First-principles data

* AlInMnSe4 (space group I-4): r2SCAN+rVV10 and HSE06 C16 0.4 GPa
* Ag2GeHgSTe3 (space group Cm): r2SCAN with spin–orbit coupling (remark: The undoped crystal's own electrons and holes change the coefficient by 10 μV/K or more up to 10¹⁹ per cm³ at 600 K and up to 10²⁰ at 900 K, and the second set's often at heavier doping and lower temperature too. Those values, of which some even have their sign reversed, hang on the gap, and on giving electrons and holes the same relaxation time. r2SCAN usually makes a gap too narrow. HSE06 gives these bands a gap of 0.62 eV) equilibrium electron-hole pair density of the undoped crystal at 300 K 1.9e+16 per cm³, equilibrium electron-hole pair density of the undoped crystal at 600 K 1.2e+18 per cm³, equilibrium electron-hole pair density of the undoped crystal at 900 K 8.2e+18 per cm³
* O4VZn2 (space group C2/m): r2SCAN+U Zn-projected ⟨ω_ph⟩ 178 cm⁻¹, V-projected ⟨ω_ph⟩ 290 cm⁻¹, O-projected ⟨ω_ph⟩ 439 cm⁻¹
* O6PtTeZn (space group P42nm): r2SCAN position of the strongest infrared absorption band 517 cm⁻¹, maximum IR mode intensity 1933 km/mol, combined IR intensity of all vibrational modes 6410 km/mol, highest longitudinal-optic (LO) polar mode frequency 774 cm⁻¹